First-principles data

compound; system; theory; remark; result
OH-terminated amorphous SiO2 (4.1 OH nm⁻²); "reaction O-[C10H23Si]* + MoCl5 → O-MoCl4* + [C10H23Si]Cl at a full inhibitor layer of (dimethylamino)dimethyl(octyl)silane (bound by SiMe2(nOct)(NMe2) + H* → SiC10H23* + C2H7N; 2.8 per nm²), 1.45 nm² periodic slab model"; optB88-vdW//r2SCAN+rVV10; "not checked against measurements; one patch of a glass that a learned potential made; the slab has a lower form"; "transition-state energy (relative to the separated reactants) 1.60 eV; activation barrier (from the adsorbed state) 2.74 eV; reaction energy (from the separated reactants to the adsorbed products) 0.66 eV; reaction energy (from the separated reactants to the separated products) 0.92 eV"
clean ruthenium (0001) surface; "reaction Hf(NMe2)4 → C8H23HfN4* + H* (by C-H scission; Hf(NMe2)4 = tetrakis(dimethylamido)hafnium) at a full inhibitor layer of butyl(dimethylamino)dimethylsilane (bound by SiMe2(nBu)(NMe2) → SiC8H20N* + ½ H2; 1.9 per nm²), less one molecule per cell,, 1.57 nm² periodic slab model"; r2SCAN+rVV10; "an unconfirmed saddle; the inhibitors move aside, over an unknown barrier"; "reacting C-H distance at the transition state 1.51 Å; reacting C-Ru distance at the transition state 2.29 Å; reacting H-Ru distance at the transition state 1.66 Å"